{"compound": "Ca3Cu2O4Cl2", "space_group": "No. 139", "method": "r²SCAN+rVV10", "largest atomic moment [μB]": 0.48, "magnetisation [T]": 0.00, "lead of parallel spins over the best other order [meV per magnetic atom]": -61}
{"compound": "Cr3COF3", "space_group": "No. 44", "method": "r²SCAN+rVV10", "calculated least direct gap [eV]": 0.51}
{"compound": "MnPtBe2", "space_group": "No. 123", "method": "DFT (r2SCAN)", "density [g/cm³]": 9.88, "energy above competing phases [meV/atom]": 138, "cohesive energy [eV/atom]": 4.56, "states at Fermi level [per eV per atom]": 0.38}
{"compound": "CoAsS6", "space_group": "No. 173", "method": "DFT (PBE)", "energy of formation [eV/atom]": -0.1}
{"compound": "KTlAg2S2", "space_group": "P4/nmm", "method": "DFT (r2SCAN)", "net moment [μB/atom]": 0.0}
{"compound": "Ba2LuTaO6", "space_group": "No. 139", "method": "hybrid DFT (HSE06)", "calculated least direct gap [eV]": 4.92}
{"compound": "RbMnVO4", "space_group": "No. 173", "method": "DFT (PBE)", "energy of formation [eV/atom]": -2.1}
{"compound": "Cs3Au3As2", "space_group": "No. 64", "method": "DFT (r2SCAN)", "net moment [μB/atom]": 0.0}